First-principles data

Formula & System & Functional & Remark & Result \\
\hline
clean Mo(110) & band of the C-H stretch of CH3 bonded to In and Mo (the higher in wavenumber of 2 such; one mode per cell) at the reacting site after the step InMe3 → InMe2* + Me*, computational cell 1.1 nm² in area & DFT (PBEsol) & not checked against measurements; the product may have lower forms & absolute IR intensity A per cell (E-field perpendicular to the surface) 1.7 km/mol \\
SiO2(101) (α-cristobalite, 4.9 single silanols/nm²) & band of the rock of CH3 bonded to Si (mixed with the antisymmetric Si-C stretch of CH3 bonded to Si; the 3rd highest in wavenumber of 3 such; one mode per cell) at the reacting site after the step O-H* + SiMe3(OEt) → O-SiMe2(OEt)* + CH4, computational cell 1.6 nm² in area & DFT (PBEsol) & not checked against measurements; the product may have lower forms; rough, from few k-points & IIR per cell (in-plane, x + y) 0.5 km/mol \\